Simulation summary

Task: estimate the r2SCAN result for an In atom (bonded to 6 O; 3.72 Å from the defect) at an O vacancy (charge 0; the missing O was bonded to 3 In; nearest metals In at 1.7 Å, In at 1.8 Å, In at 2.2 Å, In at 3.2 Å and Ga at 3.6 Å) in amorphous multicomponent oxide with In, Ga and Zn cations in a mole ratio of 3:1:1 (remark: not checked against measurements; a learned potential made the glass; with the core hole its sign may differ).
Answer: In 1s BE shift (initial state only) vs. mean In BE of the defect-free film -0.07 eV and initial-state In 1s core-level binding energy shift relative to the same atom in the defect-free structure -0.01 eV

Q: What does r2SCAN give for an In atom (bonded to 4 O; to 5 O without the defect; 2.86 Å from the defect) at an O vacancy (charge +2; the missing O was bonded to 2 In and 1 Zn; nearest metals Zn at 2.4 Å, Zn at 2.8 Å, In at 2.9 Å, Ga at 3.9 Å and Zn at 4.0 Å) in amorphous InGaZnO4 of low density (4.75 g/cm³) (remark: not checked against measurements; a learned potential made the glass; includes a lasting rearrangement of the glass; without the cell's charged background, about 0.2 eV higher per unit of positive charge; with the core hole its sign may differ)?
A: The In 1s BE shift (initial state only) vs. mean In BE of the defect-free film is 0.16 eV and the initial-state In 1s core-level binding energy shift relative to the same atom in the defect-free structure is 0.06 eV.